Computed values

Q: What does PBE+D3(BJ) give for hexagonal CdMnAsCl (P-6m2, No. 187)?
A: The enthalpy of formation is -0.18 eV/atom.